Computed values

Formula  System  Functional  Remark  Spacing of the (q/q−1) and (q+1/q) charge transition levels, U_eff = ε(q/q−1) − ε(q+1/q), at q = 0 [eV]
interstitial H near the interface of SiO2 on Si(001) under 1.5% biaxial compression  depth of 5.7 Å in amorphous SiO2 from interface 1, 1 O neighbor(s) in charge state +1, 1 Si neighbor(s) in charge state -1  TASK  one site in one model; the same calculation in HSE06 missed its lab check  -1.26